Simulation summary

At the SevenNet-0 (machine-learned potential) level, substitutional Na on the Nb site (Na_Nb) (site 1 of 3) in tetragonal BaNb7O9 (P4/mmm) (1-in-14 replacement) shows a substitution energy of 0.99 eV.
According to r2SCAN+SOC, substitutional Ba on the K site (Ba_K) in orthorhombic RbK2I3 (Immm) (1-in-10 replacement) (remark: doubtful: it includes the strain energy of another functional's geometry) has a substitution energy of 0.98 eV.
According to r2SCAN+SOC, substitutional Bi on the Sn site (Bi_Sn) (site 2 of 4) in trigonal Au6CuInSn8 (P-3m1) (1-in-24 replacement) (remark: doubtful: it includes the strain energy of another functional's geometry) has a substitution energy of 0.50 eV.
According to r2SCAN+SOC, substitutional Zn on the In site (Zn_In) in monoclinic InGa2AlP4 (Pm) (1-in-4 replacement) has a substitution energy of 0.60 eV.
At the PET-OMat-S (machine-learned potential) level, substitutional Au on the Li site (Au_Li) in cubic LiPd2 (Fd-3m) (1-in-8 replacement) shows a substitution energy of 0.94 eV.
According to PET-OMat-S (machine-learned potential), substitutional Ru on the Al site (Ru_Al) in Zr3AlC2 MAX phase (1-in-6 replacement) has a substitution energy of 1.04 eV.
At the SevenNet-l3i5 (machine-learned potential) level, substitutional Ta on the Sr site (Ta_Sr) in rock salt SrO (1-in-16 replacement) shows a substitution energy of 4.69 eV.
According to r2SCAN meta-GGA, substitutional Ca on the Rb site (Ca_Rb) (10-fold site) in tetragonal Rb5CoTeO2 (P4/mmm) (1-in-20 replacement) (remark: doubtful) has a substitution energy of 0.20 eV.
According to DFT (PBEsol), substitutional C on the N site (C_N) (site 2 of 2) in trigonal Hf2Ti3N4 (P-3m1) (1-in-16 replacement) has a substitution energy of 1.66 eV.
According to DFT (PBEsol), Zr substituting for Hf in Ba2HfSe4 (P21/m) (1 in 4) has a substitution energy of -0.02 eV.
According to optB88-vdW, substitutional Rh on the Cu site (Rh_Cu) (site 2 of 2) in kesterite Cu2ZnSnSe4 (1-in-10 replacement) (remark: doubtful) has a substitution energy of 1.35 eV.
At the r2SCAN+rVV10 level, substitutional Os on the Ru site (Os_Ru) in tetragonal MgRu2Ge2 (I4/mmm) (1-in-10 replacement) (remark: doubtful: it includes the strain energy of another functional's geometry) shows a substitution energy of 0.76 eV.